Formula, Case, Functional, Remark, Result
Al2O3 glass, "reaction Al-O + H2 → Al-H + H-O of one molecule with one Al-O bond, at one 1.79 Å bond picked as typical, with the attacked Al bonded to 5 O, and the leaving O to 3 Al at angles of 121° and 129° to the bond", r2SCAN+rVV10, "a learned potential made the glass; rough, as the saddle's unstable mode wasn't resolved; the attacked bond doesn't fully break; a higher saddle may lie on the way", ZPE correction to the TS energy (relative to the gas-phase molecule and the empty glass) 0.24 eV
β-Si3N4(0001) with 6.0 OH and 6.0 NH per nm², "pyridine adsorbed, 1.50 nm² cell", HSE06-D3(BJ)//r2SCAN+rVV10, not checked against measurements; the slab has a lower form, "adsorption energy of the intact molecule, negative when bound -0.83 eV"